When W4CuAgAl6 (C2/m) is calculated with r2SCAN meta-GGA, the calculated VBM–CBM gap is 0.00 eV.
We ran PET-OMAD-S (machine-learned potential) on the calcium magnesium antimonide CaMg5Sb4 (P-3m1) and found that its Voigt–Reuss–Hill shear modulus is 22.11 GPa, its Young's modulus (Voigt–Reuss–Hill average) is 56.46 GPa, its second-order elastic constant C11 is 75.35 GPa, its second-order elastic constant C12 is 35.43 GPa, its second-order elastic constant C13 is 22.58 GPa and its second-order elastic constant C33 is 70.03 GPa.
When the tin hafnium oxide SnHfO3 (R3m) is calculated with MACE-MPA-0 (machine-learned potential) (remark: without LO-TO splitting), the highest optical phonon frequency at Γ is 540 cm-1.
We ran sX-LDA on Al3PAs2 (P63mc) and found that its calculated Eg^dir is 2.221 eV.
We ran rVV10 on the yttrium iridium hydride YIrH6 (R-3m) (remark: without LO-TO splitting) and found that its highest optical phonon frequency at Γ is 2124 cm-1.
When the lead germanide Pb3Ge5 (Amm2) is calculated with DFT (PBEsol), the calculated VBM–CBM gap is 0.00 eV.
When half-Heusler HfRhAs (F-43m) is calculated with SCAN, the reciprocal of the direction-averaged inverse hole effective mass is 0.230 m_0.
We ran DFT (PBEsol) on HfSnGe2O8 (Pmmm) and found that its ΔEf is -2.13 eV per atom.
We ran DFT-LDA on 1T-SiTe2 (+1.2% biaxial strain in the (0001) plane) and found that its lowest Γ-point phonon frequency excluding acoustic modes (imaginary reported as negative) is 84.19 cm-1.
We ran PET-MAD-S 1.6 (machine-learned potential) on Pd2In2Sn intermetallic (P-3m1) and found that its Voigt–Reuss–Hill shear modulus is 34.49 GPa, its Young's modulus (Voigt–Reuss–Hill average) is 90.77 GPa, its second-order elastic constant C11 is 126.2 GPa, its second-order elastic constant C12 is 60.84 GPa, its second-order elastic constant C13 is 56.75 GPa and its second-order elastic constant C33 is 137.7 GPa.
When In5PAs2Sb2 (Imm2) (+2.4% shear strain between [100] and [001]) is calculated with PET-MAD-S 1.6 (machine-learned potential), the lowest Γ-point phonon frequency excluding acoustic modes (imaginary reported as negative) is 39.96 cm-1.
When Ni3AuIn8 intermetallic (Pm-3m) is calculated with DFT-LDA, the density of states within about 0.4 eV of the Fermi energy is 0.413 states/eV per atom.